FePt2Mn6 in C2/m, constrained to the FePt2Ni6 lattice; HSE; magnetic moment per atom 2.90 μB per atom
CsRbNiBr5 in Imm2, on the lattice of CsRbNiCl5; GGA-PBEsol; magnetic moment per atom 0.12 μB per atom
Ta3TiMn8Ga4 in Pm-3m, on the lattice of Ta3TiMn8Al4; r²SCAN (remark: doubtful: a control may not isolate what it is meant to, or may not be quite as described); magnetic moment per atom 1.10 μB per atom
AgCoRhF6 in P312; rSCAN; magnetic moment per atom 0.33 μB per atom
MnPd in P4/mmm, +3% biaxial strain in (001), no Poisson relaxation; HSE (remark: not the ground state); magnetic moment per atom 2.38 μB per atom
FePdS2 in P-6m2; r²SCAN; magnetic moment per atom 0.63 μB per atom
CaRuPb2O6 in R-3, ordered R-3 structure with 57% unlike-atom pairs; HSE; magnetic moment per atom 0.20 μB per atom
FeCo2Rh in Pmm2; PBEsol+SOC (remark: not the ground state); magnetic moment per atom 1.48 μB per atom
NiGeF4 in C2/c, P = 3 GPa; GGA-PBEsol; magnetic moment per atom 0.33 μB per atom
MgLa2VO6 in R-3; WC; magnetic moment per atom 0.10 μB per atom
Fe8Ag in I4/mmm, -2.4% equibiaxial strain in (001); GGA-PBEsol; magnetic moment per atom 2.16 μB per atom
CrIr3 in Pm-3m, shear strain of +0.75% between the [110] and [001] directions; OFR2; magnetic moment per atom 0.31 μB per atom
Ba2TbSbO6 in Fm-3m; HSE; magnetic moment per atom 0.60 μB per atom
Ba2CoOsO6 in P4/mmm, ordered P4/mmm structure with 67% unlike-atom pairs; HSE; magnetic moment per atom 0.68 μB per atom
LaCrSe3 in R-3; LDA; magnetic moment per atom 0.00 μB per atom
VCo2Pb in I4/mmm, on the lattice of VCo2Ge; WC; magnetic moment per atom 0.58 μB per atom
ScNiGe in Pnma; GGA-PBE; magnetic moment per atom 0.00 μB per atom
CsCl-type FeAl, +2% strain applied along the [110] axis; r2SCAN+SOC (remark: doubtful: the run may have ended in a false, metastable or unconverged electronic or spin state); magnetic moment per atom 0.82 μB per atom
TiCu2Al in P4/mmm; HISS; magnetic moment per atom 0.26 μB per atom
FePd4Au in Pmmm, FM configuration; HSE; magnetic moment per atom 0.73 μB per atom
CuFeBr2I2 in C2; GGA-PBEsol; magnetic moment per atom 0.00 μB per atom
PuGa in Pm-3m; LDA; magnetic moment per atom 2.73 μB per atom
FeCoNi6 in Cmcm, +0.5% equibiaxial strain in (010); GGA-PBEsol; magnetic moment per atom 1.05 μB per atom
MnOs6Ga6 in Immm; r²SCAN; magnetic moment per atom 0.69 μB per atom